PBE+U predicts that KVW2O8 [Imma] has a magnetic moment of 0.0 μB per atom. PBE predicts that ZrCrN2 [P4/mmm] has a magnetic moment of 0.7 μB per atom.